First-principles data

r2SCAN meta-GGA predicts that C$_6$Li$_2$N$_2$Ta$_7$ (P$\bar{3}$m1) has a mass per unit volume of 11.52 g/cm³, an energy above the lowest-energy combination of other phases of 33 meV atom⁻¹, an E$_{coh}$ of 7.47 eV/atom and an electronic DOS g(E$_F$) of 0.27 per eV per atom.